Computed values

Compound	Case	Functional	Remark	Result
isolated neutral Ge–Pt atom pair	lowest electronic state found, relative to the separate atoms	scalar-relativistic ωB97M-V	not checked against measurements	interaction energy (0.8 Å apart) 509.4 eV; interaction energy (0.9 Å apart) 312.1 eV
an isolated pair of neutral Cr and Te atoms	lowest electronic state found, relative to the separate atoms	scalar-relativistic PBE0	not checked against measurements	interaction energy (2.2 Å apart) -1.668 eV
isolated neutral N–Cs atom pair	lowest electronic state found, relative to the separate atoms	scalar-relativistic PBE0	not checked against measurements	interaction energy (1.1 Å apart) 41.81 eV; interaction energy (1.2 Å apart) 24.91 eV; interaction energy (1.3 Å apart) 14.58 eV; interaction energy (1.4 Å apart) 8.359 eV; interaction energy (1.5 Å apart) 4.663 eV; interaction energy (1.6 Å apart) 2.510 eV
isolated neutral Re–Pt atom pair	lowest electronic state found, relative to the separate atoms	scalar-relativistic MP2	not checked against measurements	interaction energy (0.45 Å apart) 7686.3 eV; interaction energy (0.5 Å apart) 5385.9 eV; interaction energy (1 Å apart) 305.7 eV
an isolated pair of neutral Ne and Ni atoms	lowest electronic state found, relative to the separate atoms	scalar-relativistic LDA	not checked against measurements	interaction energy (1 Å apart) 38.21 eV; interaction energy (1.1 Å apart) 22.12 eV; interaction energy (1.2 Å apart) 12.55 eV; interaction energy (1.3 Å apart) 6.977 eV; interaction energy (1.4 Å apart) 3.811 eV; interaction energy (1.5 Å apart) 2.062 eV
isolated neutral Sr–Tl atom pair	lowest electronic state found, relative to the separate atoms	scalar-relativistic ωB97M-V	not checked against measurements; lacks spin-orbit coupling, which matters here	interaction energy (3 Å apart) -0.079 eV
isolated neutral Ga–Cd atom pair	lowest electronic state found, relative to the separate atoms	scalar-relativistic PBE0	not checked against measurements	interaction energy (1.3 Å apart) 43.67 eV; interaction energy (1.4 Å apart) 28.52 eV; interaction energy (1.5 Å apart) 18.76 eV; interaction energy (1.6 Å apart) 12.35 eV; interaction energy (1.8 Å apart) 5.313 eV; interaction energy (2 Å apart) 2.126 eV
isolated neutral He–V atom pair	lowest electronic state found, relative to the separate atoms	scalar-relativistic LDA	not checked against measurements	interaction energy (2 Å apart) -0.032 eV; interaction energy (2.2 Å apart) -0.013 eV; interaction energy (2.4 Å apart) -0.003 eV
isolated neutral Xe–Hf atom pair	lowest electronic state found, relative to the separate atoms	scalar-relativistic Hartree-Fock	not checked against measurements	interaction energy (0.4 Å apart) 8385.6 eV; interaction energy (0.45 Å apart) 5781.9 eV; interaction energy (0.5 Å apart) 4121.1 eV; interaction energy (0.6 Å apart) 2253.9 eV; interaction energy (0.7 Å apart) 1292.9 eV; interaction energy (0.8 Å apart) 771.3 eV
isolated neutral Mg–Co atom pair	lowest electronic state found, relative to the separate atoms	scalar-relativistic MP2	not checked against measurements; far from CCSD(T), as second order isn't enough	interaction energy (1.3 Å apart) 12.84 eV; interaction energy (1.4 Å apart) 8.317 eV; interaction energy (1.8 Å apart) 0.381 eV
isolated neutral Sc–Zn atom pair	lowest electronic state found, relative to the separate atoms	scalar-relativistic PBE0	not checked against measurements	interaction energy (0.2 Å apart) 11542.5 eV; interaction energy (0.25 Å apart) 7024.4 eV; interaction energy (0.3 Å apart) 4524.0 eV; interaction energy (0.35 Å apart) 3076.9 eV; interaction energy (0.4 Å apart) 2192.0 eV; interaction energy (0.45 Å apart) 1595.8 eV
isolated neutral V–Pb atom pair	lowest electronic state found, relative to the separate atoms	scalar-relativistic LDA	not checked against measurements	interaction energy (0.7 Å apart) 769.6 eV; interaction energy (0.8 Å apart) 458.9 eV; interaction energy (0.9 Å apart) 286.8 eV
an isolated pair of neutral Y and Tl atoms	lowest electronic state found, relative to the separate atoms	scalar-relativistic PBE0	not checked against measurements; lacks spin-orbit coupling, which matters here	interaction energy (1.1 Å apart) 179.7 eV; interaction energy (1.2 Å apart) 119.5 eV; interaction energy (1.3 Å apart) 80.83 eV; interaction energy (1.4 Å apart) 55.36 eV; interaction energy (1.5 Å apart) 38.19 eV; interaction energy (1.6 Å apart) 26.38 eV
isolated neutral F–Y atom pair	lowest electronic state found, relative to the separate atoms	scalar-relativistic LDA	not checked against measurements	interaction energy (1.6 Å apart) -6.284 eV
isolated neutral Br–Nb atom pair	lowest electronic state found, relative to the separate atoms	scalar-relativistic Hartree-Fock	not checked against measurements	interaction energy (1.3 Å apart) 56.16 eV; interaction energy (1.4 Å apart) 37.21 eV; interaction energy (1.5 Å apart) 24.41 eV; interaction energy (1.6 Å apart) 15.64 eV; interaction energy (1.8 Å apart) 5.235 eV; interaction energy (2 Å apart) 0.271 eV
isolated neutral S–Cu atom pair	lowest electronic state found, relative to the separate atoms	scalar-relativistic Hartree-Fock	not checked against measurements	interaction energy (1.1 Å apart) 37.69 eV; interaction energy (1.2 Å apart) 24.46 eV; interaction energy (1.3 Å apart) 15.71 eV; interaction energy (1.4 Å apart) 9.681 eV; interaction energy (1.5 Å apart) 5.652 eV; interaction energy (1.6 Å apart) 2.984 eV
an isolated pair of neutral Na and Rb atoms	lowest electronic state found, relative to the separate atoms	scalar-relativistic LDA	not checked against measurements	interaction energy (1.8 Å apart) 4.406 eV; interaction energy (2 Å apart) 2.110 eV; interaction energy (2.2 Å apart) 0.935 eV; interaction energy (2.4 Å apart) 0.268 eV; interaction energy (2.6 Å apart) -0.150 eV; interaction energy (2.8 Å apart) -0.426 eV
isolated neutral Mg–Fe atom pair	lowest electronic state found, relative to the separate atoms	scalar-relativistic CCSD(T)	not checked against measurements	interaction energy (1.8 Å apart) 2.850 eV; interaction energy (2 Å apart) 1.413 eV; interaction energy (2.2 Å apart) 0.735 eV; interaction energy (2.4 Å apart) 0.474 eV
isolated neutral Zn–Ru atom pair	lowest electronic state found, relative to the separate atoms	scalar-relativistic r2SCAN	not checked against measurements	interaction energy (2.2 Å apart) -0.478 eV; interaction energy (2.4 Å apart) -0.757 eV
isolated neutral He–Lu atom pair	lowest electronic state found, relative to the separate atoms	scalar-relativistic MP2	not checked against measurements; less sure, as one determinant describes the pair poorly	interaction energy (3 Å apart) 0.156 eV
isolated neutral Fe–In atom pair	lowest electronic state found, relative to the separate atoms	scalar-relativistic Hartree-Fock	not checked against measurements	interaction energy (1.3 Å apart) 47.71 eV; interaction energy (1.4 Å apart) 32.26 eV; interaction energy (1.5 Å apart) 22.08 eV; interaction energy (1.6 Å apart) 15.22 eV; interaction energy (1.8 Å apart) 7.335 eV; interaction energy (2 Å apart) 3.597 eV
isolated neutral Br–Y atom pair	lowest electronic state found, relative to the separate atoms	scalar-relativistic MP2	not checked against measurements	interaction energy (0.35 Å apart) 5846.9 eV; interaction energy (0.4 Å apart) 4049.4 eV; interaction energy (0.45 Å apart) 2924.5 eV; interaction energy (0.5 Å apart) 2175.0 eV; interaction energy (0.6 Å apart) 1160.1 eV; interaction energy (0.7 Å apart) 668.9 eV
isolated neutral Kr–Cd atom pair	lowest electronic state found, relative to the separate atoms	scalar-relativistic LDA	not checked against measurements	interaction energy (0.7 Å apart) 858.3 eV; interaction energy (0.8 Å apart) 526.2 eV; interaction energy (0.9 Å apart) 322.1 eV; interaction energy (1 Å apart) 200.9 eV; interaction energy (1.1 Å apart) 128.9 eV; interaction energy (1.2 Å apart) 84.96 eV
isolated neutral H–Rb atom pair	lowest electronic state found, relative to the separate atoms	scalar-relativistic ωB97M-V	not checked against measurements	interaction energy (1.2 Å apart) 5.632 eV; interaction energy (1.3 Å apart) 3.662 eV; interaction energy (1.4 Å apart) 2.167 eV; interaction energy (1.5 Å apart) 1.023 eV; interaction energy (1.6 Å apart) 0.149 eV; interaction energy (1.8 Å apart) -1.004 eV
isolated neutral Ar–Rb atom pair	lowest electronic state found, relative to the separate atoms	scalar-relativistic LDA	not checked against measurements	interaction energy (3 Å apart) 0.058 eV; interaction energy (3.25 Å apart) -0.003 eV; interaction energy (3.5 Å apart) -0.024 eV
an isolated pair of neutral Mn and Cu atoms	lowest electronic state found, relative to the separate atoms	scalar-relativistic PBE0	not checked against measurements	interaction energy (1.2 Å apart) 30.82 eV; interaction energy (1.3 Å apart) 20.03 eV; interaction energy (1.4 Å apart) 12.48 eV; interaction energy (1.5 Å apart) 7.633 eV; interaction energy (1.6 Å apart) 4.493 eV; interaction energy (1.8 Å apart) 1.046 eV
an isolated pair of neutral Be and Sc atoms	lowest electronic state found, relative to the separate atoms	scalar-relativistic LDA	not checked against measurements	interaction energy (0.3 Å apart) 860.1 eV; interaction energy (0.35 Å apart) 593.6 eV; interaction energy (0.4 Å apart) 423.9 eV; interaction energy (0.45 Å apart) 313.1 eV; interaction energy (0.5 Å apart) 238.7 eV; interaction energy (0.6 Å apart) 147.8 eV
an isolated pair of neutral Ge and Pb atoms	lowest electronic state found, relative to the separate atoms	scalar-relativistic MP2	not checked against measurements; lacks spin-orbit coupling, which matters here	interaction energy (1.8 Å apart) 3.679 eV; interaction energy (2 Å apart) -0.059 eV; interaction energy (2.2 Å apart) -1.581 eV; interaction energy (2.4 Å apart) -2.200 eV
isolated neutral Cu–Mo atom pair	lowest electronic state found, relative to the separate atoms	scalar-relativistic Hartree-Fock	not checked against measurements	interaction energy (1.3 Å apart) 34.04 eV; interaction energy (1.4 Å apart) 23.17 eV; interaction energy (1.5 Å apart) 16.12 eV; interaction energy (1.6 Å apart) 11.07 eV; interaction energy (1.8 Å apart) 5.299 eV; interaction energy (2 Å apart) 2.492 eV
isolated neutral K–Bi atom pair	lowest electronic state found, relative to the separate atoms	scalar-relativistic PBE0	not checked against measurements	interaction energy (0.3 Å apart) 9057.9 eV; interaction energy (0.35 Å apart) 6111.1 eV; interaction energy (0.4 Å apart) 4233.3 eV; interaction energy (0.45 Å apart) 3010.9 eV; interaction energy (0.5 Å apart) 2205.7 eV; interaction energy (0.6 Å apart) 1265.4 eV
isolated neutral Ca–Mo atom pair	lowest electronic state found, relative to the separate atoms	scalar-relativistic Hartree-Fock	not checked against measurements	interaction energy (0.25 Å apart) 8904.3 eV; interaction energy (0.3 Å apart) 5907.5 eV; interaction energy (0.35 Å apart) 4072.1 eV; interaction energy (0.4 Å apart) 2815.9 eV; interaction energy (0.45 Å apart) 2018.8 eV; interaction energy (0.5 Å apart) 1492.2 eV
isolated neutral Zr–Sb atom pair	lowest electronic state found, relative to the separate atoms	scalar-relativistic ωB97M-V	not checked against measurements	interaction energy (0.8 Å apart) 601.7 eV; interaction energy (0.9 Å apart) 374.8 eV; interaction energy (1 Å apart) 243.9 eV; interaction energy (1.1 Å apart) 163.4 eV; interaction energy (1.2 Å apart) 110.9 eV; interaction energy (1.3 Å apart) 75.30 eV